First-principles data

formula; symmetry; system; theory; remark; substitution energy [eV]
MAX-phase Ta₂GaC; -; arsenic-for-gallium substitution, 1 in 8; r2SCAN+rVV10; doubtful; 0.54
Co3NiAs3S5; R3; Cr substituting for Co, 1 in 6; r2SCAN; -; 0.07
Ta₅Ni₄P₄; #2; cobalt-for-nickel substitution, 1 in 8; OFR2; doubtful: it includes the strain energy of another functional's geometry; 0.16
K₂TeSe₃; #14; antimony-for-selenium substitution (site 3 of 3), 1 in 12; rVV10; doubtful: it includes the strain energy of another functional's geometry; 0.61
Pt₃In₂; #194; rhodium-for-platinum substitution, 1 in 24; PBEsol; doubtful; 0.47
Au₃In₃BiSb₂; #156; gallium-for-gold substitution (next to 4 In and 4 Sb), 1 in 12; HSE06; doubtful; 0.77
L12 VIr₃; -; arsenic-for-iridium substitution, 1 in 24; PBEsol; -; 1.45
baddeleyite-type titanium(IV) oxide; #14; copper-for-titanium substitution, 1 in 8; PBEsol; -; 9.88
Zr6C5; C2/m; N substituting for C (site 1 of 3), 1 in 15; r2SCAN; -; -1.99
In4AlPAs4; I-4m2; Ge substituting for As (next to 2 Al and 2 In), 1 in 12; r2SCAN; -; 1.76
MgCr₄S₈; #166; titanium-for-chromium substitution (site 2 of 2), 1 in 8; HSE06; -; -2.40
monoclinic zirconium(IV) oxide; #14; platinum-for-zirconium substitution, 1 in 8; optB88-vdW; doubtful: it includes the strain energy of another functional's geometry; 10.20
Ga₅AlN₄As₂; #8; antimony-for-nitrogen substitution (site 2 of 4), 1 in 12; SOGGA11; -; 0.84
Ba₃Hf₂ZrO₉; #164; niobium-for-hafnium substitution, 1 in 6; PBEsol; -; 2.82
Cu₂ZnSiSe₄ (copper zinc silicon selenide); #31; nickel-for-copper substitution, 1 in 8; PET-OMat-S+D3(BJ) (machine-learned potential); -; 0.41
Na₃MgHP₂O₈; #2; germanium-for-phosphorus substitution, 1 in 6; PBEsol; -; 5.51
Ag₃PSe₄; #31; gold-for-phosphorus substitution, 1 in 4; optB88-vdW; doubtful: it includes the strain energy of another functional's geometry; 1.50
Mn₃Al₁₀; #194; cobalt-for-aluminum substitution (12-fold site), 1 in 20; HSE06; doubtful; -0.73
WSi7C8; Pm; N substituting for C (site 2 of 8), 1 in 16; rVV10; doubtful: it includes the strain energy of another functional's geometry; -0.33
In₃Sn; #123; lead-for-tin substitution, 1 in 8; r2SCAN; -; -0.17
RhAl₃; #136; gallium-for-aluminum substitution (2-fold site), 1 in 24; r2SCAN; -; 0.16
ScAg₃As₂O₈; #12; nitrogen-for-oxygen substitution (site 1 of 3), 1 in 16; r2SCAN+rVV10; -; 4.44
ZrIr₅P; #123; hafnium-for-zirconium substitution, 1 in 4; r2SCAN+SOC; -; -0.20
C15 NbCo2; Fd-3m; Sn substituting for Co, 1 in 16; PBEsol; -; 0.57
MgCd2Hg2S5; I-4m2; Sb substituting for Mg, 1 in 5; SevenNet-0 (machine-learned potential); -; 2.41
Ge₃Zr₂TiO₉; #143; tin-for-germanium substitution (site 2 of 3), 1 in 9; r2SCAN+rVV10; -; -0.50
InAl₂C; #194; gallium-for-indium substitution, 1 in 8; LDA; doubtful: it includes the strain energy of another functional's geometry; -0.10
Li₂NiCuO₄; #10; silver-for-nickel substitution, 1 in 4; PBEsol; -; 3.20
Ga2Te5; I4/m; Mg substituting for Te (4-fold site), 1 in 40; LDA; doubtful: it includes the strain energy of another functional's geometry; -1.20
half-Heusler TiPtGe; F-43m; Be substituting for Pt, 1 in 8; PBEsol; doubtful; 3.55
stannite Cu₂HgSnTe₄; -; zinc-for-copper substitution, 1 in 8; r2SCAN; -; -0.24
VSi₂ (vanadium disilicide); #139; germanium-for-silicon substitution, 1 in 18; PET-OMat-S (machine-learned potential); -; 0.61